icosahedral boron arsenide (B6As) was studied in GLLB-SC, where its directionally averaged hole effective mass (harmonic mean) equals 0.651 m_e.
Within AM05, ScInAlN3 in Imm2 (+0.8% uniaxial strain along [001]) is found to have a directionally averaged hole effective mass (harmonic mean) of 0.495 m_e.
Within DFT (PBE), Y2TaNbO8 in #3 (+3% axial strain along [010] at fixed cross-section) is found to have a directionally averaged hole effective mass (harmonic mean) of 2.165 m_e, a strain energy of 4.437 meV atom⁻¹ and a longitudinal stress in uniaxial tension (+) or compression (−) of 3.843 GPa.
W3MoS6Se2 in #44 was studied in GFN1-xTB (tight binding) (remark: doubtful), where its directionally averaged hole effective mass (harmonic mean) equals 1.041 m_e.
GaAlO3 in R3 (+2% biaxial strain in the (0001) plane) was studied in DFT (PBEsol), where its directionally averaged hole effective mass (harmonic mean) equals 1.606 m_e, its strain energy equals 11.06 meV atom⁻¹ and its avg. in-plane stress (+ = tension) equals 9.294 GPa.
Within rev-vdW-DF2, MgSn3O4 in Cm is found to have a directionally averaged hole effective mass (harmonic mean) of 2.163 m_e.
GeSi5N8 in #82 (biaxially strained by +2% in the (110) plane) was studied in GFN1-xTB (tight binding) (remark: doubtful), where its directionally averaged hole effective mass (harmonic mean) equals 2.064 m_e.
Within DFT (PBE), KNa2SbBr6 in #83 (remark: doubtful) is found to have a directionally averaged hole effective mass (harmonic mean) of 0.480 m_e.
InAl4P5 in #160 (uniaxial [0001] strain of +0.5%) was studied in DFT (PBEsol), where its directionally averaged hole effective mass (harmonic mean) equals 0.359 m_e, its strain energy equals 0.223 meV atom⁻¹ and its longitudinal stress in uniaxial tension (+) or compression (−) equals 0.688 GPa.
ScGaO3 in #221 was studied in DFT (PBE), where its directionally averaged hole effective mass (harmonic mean) equals 0.687 m_e, its G_Hill equals 90.19 GPa, its Hill Young's modulus E_H equals 232.7 GPa, its single-crystal elastic constant C11 equals 339.7 GPa and its single-crystal elastic constant C12 equals 107.3 GPa.
BaSrZr2O6 in #25 was studied in DFT (PBE) (remark: doubtful), where its directionally averaged hole effective mass (harmonic mean) equals 1.325 m_e.
Within DFT (r2SCAN), Zr2Sn3O10 in #65 is found to have a directionally averaged hole effective mass (harmonic mean) of 1.757 m_e.
Within DFT (PBEsol), In4Ga3BN8 in #6 is found to have a directionally averaged hole effective mass (harmonic mean) of 0.157 m_e.
Within DFT (PBE), YScGaN3 in #44 is found to have a directionally averaged hole effective mass (harmonic mean) of 0.549 m_e.
Within GLLB-SC, CdTe (under 2 GPa pressure) is found to have a directionally averaged hole effective mass (harmonic mean) of 0.205 m_e. Experimentally, CdTe (zincblende, F-43m) at ambient pressure has a hole mass of 0.66 m_e.
γ-Mg2GeO4 was studied in DFT (PBEsol), where its directionally averaged hole effective mass (harmonic mean) equals 0.891 m_e.
Within DFT (PBEsol), NaCO2 in P21/c (+1% uniaxial strain along [010]) (remark: doubtful) is found to have a directionally averaged hole effective mass (harmonic mean) of 5.646 m_e.
MgZn2O3 in C2 was studied in DFT (PBE), where its directionally averaged hole effective mass (harmonic mean) equals 0.739 m_e.
Within DFT (LDA), Y2Ge2Te5 in #164 is found to have a directionally averaged hole effective mass (harmonic mean) of 1.216 m_e.
Within DFT (PBEsol), NaAuF4 in I4/mcm (-1% biaxial strain in the (110) plane) (remark: doubtful) is found to have a directionally averaged hole effective mass (harmonic mean) of 2.155 m_e.
In3Se2S in #8 was studied in PBE+D3(BJ), where its directionally averaged hole effective mass (harmonic mean) equals 0.154 m_e.
Within rev-vdW-DF2, BiSbO4 in Cmmm is found to have a directionally averaged hole effective mass (harmonic mean) of 0.707 m_e.
Within PBE+D3(BJ), CdHgPCl in #25 (biaxially strained by +2.4% in the (010) plane) (remark: doubtful) is found to have a directionally averaged hole effective mass (harmonic mean) of 0.521 m_e.
GeSn3O8 in #12 was studied in PBE+D3, where its directionally averaged hole effective mass (harmonic mean) equals 1.486 m_e.
Sc2TaVO8 in I-4 (-1% biaxial strain in the (001) plane) was studied in DFT (PBEsol), where its directionally averaged hole effective mass (harmonic mean) equals 2.074 m_e, its strain energy equals 2.753 meV atom⁻¹ and its avg. in-plane stress (+ = tension) equals -4.246 GPa.
SnSSe in #8 (biaxially strained by +2% in the (001) plane) was studied in DFT (LDA) (remark: doubtful), where its directionally averaged hole effective mass (harmonic mean) equals 0.440 m_e.
Within DFT (r2SCAN), GaAl2P3 in P3m1 is found to have a directionally averaged hole effective mass (harmonic mean) of 0.306 m_e.
CuCrO2 in #12 (biaxially strained by +1% in the (001) plane) was studied in mBJ (remark: doubtful), where its directionally averaged hole effective mass (harmonic mean) equals 1.511 m_e.
Ba2ZrPbO6 in I4/m (-0.8% biaxial strain in the (001) plane) was studied in DFT (PBEsol) (remark: doubtful), where its directionally averaged hole effective mass (harmonic mean) equals 2.941 m_e.
Within DFT (PBE), InGaZnO4 in R3m (-1.5% uniaxial strain along [0001]) is found to have a directionally averaged hole effective mass (harmonic mean) of 1.109 m_e.
cubic CaTiO3 (under 1.5 GPa pressure) was studied in DFT (PBE) (remark: doubtful), where its directionally averaged hole effective mass (harmonic mean) equals 1.144 m_e.
thorutite (ThTi2O6) (uniaxial [001] strain of +3%) was studied in DFT (LDA), where its directionally averaged hole effective mass (harmonic mean) equals 1.407 m_e.